Calculated properties

When the reaction MoCl* → Mo* + Cl* on Mo(321) is calculated with RPBE//rev-vdW-DF2 (remark: this method puts whole depositions too far uphill), the reaction energy (each species adsorbed separately) is -0.13 eV. We ran r2SCAN+rVV10 on the reaction Hf(NMe2)4 → HfC8H24N4(H)* (in which the surface's O-H bond parts, with what it took from the surface in brackets; Hf(NMe2)4 = tetrakis(dimethylamido)hafnium) at a full inhibitor layer of methanesulfonic acid (bound by MeSO3H + OH* → CH3SO3* + H2O; 4.2 per nm²) on amorphous HfO2 with 6.7×10¹⁴ OH/cm² (1.19 nm² of surface per supercell) (remark: not checked against measurements; a product has no bond to the surface, and might desorb; one patch of a glass that a learned potential made; other bonds change too) and found that its reaction energy (from the separated reactants to the adsorbed products) is -0.61 eV. We ran optB88-vdW//rev-vdW-DF2 on the reaction TaF5* + Si* → TaF4* + SiF* on Si-terminated TaSi2(10-12) (remark: this method puts whole depositions too far uphill) and found that its reaction energy (each species adsorbed separately) is -0.44 eV. When the reaction O-H* + Ru(EtCp)2 → O-Ru(EtCp)* + EtCpH (Ru(EtCp)2 = bis(ethylcyclopentadienyl)ruthenium) at a full inhibitor layer of CF3COOH (bound by CF3COOH + OH* → C2O2F3* + H2O; 3.4 per nm²), less one molecule per cell, on amorphous SiO2 with 4.1×10¹⁴ OH/cm² (1.45 nm² of surface per supercell) is calculated with HSE06-D3(BJ)//r2SCAN+rVV10 (remark: not checked against measurements; one patch of a glass that a learned potential made; the separated products may be too high; the slab has a lower form), the reaction energy (from the separated reactants to the separated products) is 2.10 eV. We ran optB88-vdW//rev-vdW-DF2 on the reaction CH2CNCH* → CHCNCH* + H* on Ir(111) (remark: not checked against measurements) and found that its reaction energy (each species adsorbed separately) is -0.17 eV. We ran RPBE//rev-vdW-DF2 on the reaction CH2CHCH* → CH2CHC* + H* on Rh(111) (remark: not checked against measurements) and found that its reaction energy (each species adsorbed separately) is -0.17 eV. We ran rev-vdW-DF2//r2SCAN+rVV10 on the reaction [C5H7O2]* + Hf(NMe2)4 → NMe2* + [C5H7O2]Hf(NMe2)3* (Hf(NMe2)4 = tetrakis(dimethylamido)hafnium) at a full inhibitor layer of acetylacetone (enol) (bound by Hacac + OH* → C5H7O2* + H2O; 3.6 per nm²) on amorphous Al2O3 with 7.2×10¹⁴ OH/cm² (1.11 nm² of surface per supercell) (remark: not checked against measurements; one patch of a glass that a learned potential made; the slab has a lower form) and found that its reaction energy (from the separated reactants to the adsorbed products) is 0.16 eV. We ran HSE06-D3(BJ)//r2SCAN+rVV10 with a CCSD(T) cluster correction on the etch step (*Si)SiH3 → *SiH + SiH2(g) (SiH2 leaving; once the site has reacted with 2 H2) on Si(100)-(2×1), with one H on each dimer atom (1.18 nm² cell) (remark: r2SCAN+rVV10 missed its lab check on desorption; may include the relief of strain in an etched pit) and found that its reaction energy (to the separated products) is 2.63 eV. When the reaction Ru(Me-amd)2(CO)* → Ru(Me-amd)2* + CO* on Ru(0001) (Me-amd: N,N'-dimethylacetamidinate) is calculated with optB88-vdW//rev-vdW-DF2 (remark: this method puts whole depositions too far uphill), the reaction energy (each species adsorbed separately) is -0.13 eV. We ran RPBE//rev-vdW-DF2 on CH3CH(C)NC(CH3)NCH(CH)CH3(a) → CH3CH(CH)NC(CH3)N(a) + CH3CHC(a) on the cobalt (0001) surface (remark: not checked against measurements) and found that its reaction energy (each species adsorbed separately) is -0.53 eV. When the reaction N-H* + Ti(NMe2)4 → N-Ti(NMe2)3* + HNMe2 (Ti(NMe2)4 = tetrakis(dimethylamido)titanium) at a full inhibitor layer of acetylacetone (enol) (bound by Hacac + NH2* → C5H7O2* + NH3; 3.4 per nm²), less one molecule per cell, on NH2/NH-terminated amorphous Si3N4 (4.3 NH2/nm², 4.3 NH/nm²) (1.16 nm² of surface per supercell) is calculated with rev-vdW-DF2//r2SCAN+rVV10 (remark: not checked against measurements; its edge-sharing tetrahedra may be unusually reactive; one patch of a glass that a learned potential made; the slab has a lower form), the reaction energy (from the separated reactants to the adsorbed products) is 1.86 eV and the reaction energy (from the separated reactants to the separated products) is 0.78 eV. We ran optB88-vdW//r2SCAN+rVV10 on the reaction MeSH → CH3S* + H* (by C-H scission; MeSH = methanethiol) on bare W(110) surface (1.13 nm² of surface per supercell) (remark: not checked against measurements) and found that its reaction energy (from the separated reactants to the adsorbed products) is -1.84 eV. We ran RPBE//rev-vdW-DF2 on the reaction SiH2Cl2* → SiHCl2* + H* on Co/Si-terminated CoSi(100) (remark: not checked against measurements) and found that its reaction energy (each species adsorbed separately) is 0.02 eV. When SiH3 transfer from adsorbed cyclo[CH(SiH3)CHCHCHCH] to the Si-terminated (10-11) surface of hexagonal MoSi2 to leave adsorbed Cp is calculated with r2SCAN+rVV10//rev-vdW-DF2 (remark: not checked against measurements), the reaction energy (each species adsorbed separately) is -0.30 eV. When CH2N_ad → HCN_ad + H_ad on PtSi (011) (Si-terminated, axes b < a < c) is calculated with r2SCAN+rVV10//rev-vdW-DF2 (remark: not checked against measurements), the reaction energy (each species adsorbed separately) is 0.00 eV. When the reaction HfCpCl3 → HfCl3* + C5H5* (HfCpCl3 = trichloro(cyclopentadienyl)hafnium) on bare Cu(111) surface (0.88 nm² of surface per supercell) is calculated with RPBE//r2SCAN+rVV10 (remark: not checked against measurements), the reaction energy (from the separated reactants to the adsorbed products) is 1.43 eV.